First-principles data

Task: estimate the DFT-r2SCAN result for the Ca₂MnAl₃ (101̄) surface (space group C2).
Answer: surface energy 1.06 J/m²

Q: What does DFT-r2SCAN give for the VTcO₃ (011̄2) surface (space group R3c)?
A: The surface energy is 1.55 J/m².

Task: estimate the r2SCAN+rVV10 result for the (001) surface of Cu2MgSnS4 (space group Pm).
Answer: surface energy 0.69 J/m²

Task: estimate the DFT-r2SCAN result for the (100) surface of CuFeSe2 (space group I-42d).
Answer: surface energy 0.40 J/m²